O6 Ra2 Sc1 U1 (Fm$\bar{3}$m) was studied in r2SCAN, where its average volume per atom equals 15.9 A^3/atom.
Within optB86b-vdW, Cl1 Pa1 Se2 (Cmcm) is found to have an average volume per atom of 25.4 A^3/atom.
Within r2SCAN+rVV10, O12 S3 Sb2 (C2) is found to have an enthalpy of formation of -1.36 eV per atom. In experiments on O12 S3 Sb2 (P21/c), the formation enthalpy is -1.465 eV/atom (298 K).
Ba1 Mg1 O4 Ti1 (I$\bar{4}$) was studied in r2SCAN, where its D$_{calc}$ equals 3.83 g/cc, its energy above the lowest-energy combination of other phases equals 144 meV/atom and its energy of cohesion equals 5.96 eV per atom.
Rb2Ag(CN)2 (P-1) was studied in r2SCAN, where its D$_{calc}$ equals 2.42 g/cc, its energy above the lowest-energy combination of other phases equals 308 meV/atom and its energy of cohesion equals 4.26 eV per atom.
Within r2SCAN, Mn5 O12 Sb2 (R$\bar{3}$) is found to have an average volume per atom of 11.0 A^3/atom.
Cd1 O5 Sb1 Tl3 (C2/m) was studied in r2SCAN+rVV10, where its area-normalized exfoliation energy equals 17.2 meV/Å^2.
Ca3 Mn4 O11 Sc2 (C2/m) was studied in r2SCAN+U, where its enthalpy of formation equals -2.86 eV per atom.